Computed values

zinc-blende ZnSe, Ti atom occupying a Zn lattice site, charge +2, atom: Se with 1 Ti at 2.42 Å and 3 Zn at 2.57 to 2.58 Å, 2.4 Å from the defect by r²SCAN => net Bader charge on Se in the ground state -0.86 e, change in Se Bader charge relative to the perfect crystal -0.06 e